Computed values

Q: What does r2SCAN+rVV10 give for gaseous AlF2I?
A: The dimerisation energy (per dimer, negative if bound) is -2.11 eV.